When a substrate-free Hf₀.₅Zr₀.₅O₂ film with a thickness of 6 cation layers, cut parallel to the (010) plane of the polar Pca21 crystal (spontaneous polarization along c, Hf/Zr/Hf/Zr plane sequence, top and bottom surfaces each with 1 HF added per 27 Å²) is calculated with one-shot HSE06 on r2SCAN+rVV10 orbitals and geometries (remark: this method missed its lab check; sensitive to the arrangement of H; the k-mesh can miss a band edge), the ionisation energy (from the bulk band edge, mean of both faces) is 9.05 eV.

When a free-standing (110)-oriented film of polar orthorhombic HfO₂ (Pmn21, 5 cation layers thick) (hkl in the 3.4 × 5.1 × 3.8 Å cell setting, 1 HF/47 Å² adsorbed on each face) is calculated with r2SCAN+rVV10 (remark: the same calculation in HSE06 missed its lab check; sensitive to the arrangement of H; the k-mesh can miss a band edge), the ionisation energy (from the bulk band edge, mean of both faces) is 7.68 eV.

We ran HSE06 on r2SCAN+rVV10 geometries on a free-standing (001) film of 6 cation layers cut from monoclinic (P21/c) ZrO2 (with 2 × (O replaced by NH) on each face per 27 Å² cell) (remark: not checked against measurements; sensitive to the arrangement of H; the k-mesh can miss a band edge) and found that its ionisation energy (mean of both faces) is 6.06 eV, its electron affinity (mean of both faces) is 1.67 eV and its calculated band gap (counting any surface states) is 4.40 eV.